Crystal & Space group & System & Theory & Result \\
\hline
AgCuMnSiTe4 & I-4 & - & r2SCAN & net magnetic moment μ 0.62 μB per atom \\
ordered Hf0.5Zr0.5Co2 & F-43m & - & vdW-DF & density of electronic states g(E) within roughly 0.2 eV on either side of the Fermi level 1.419 states/eV per atom \\
RhNbO4 & I41md & - & HSE06 & computed smallest direct gap 2.530 eV \\
Sc2N & P63mc & (11-20) plane strained biaxially by +2.4% & PBEsol & softest optical mode frequency at q = 0 (negative if unstable) 44.81 1/cm \\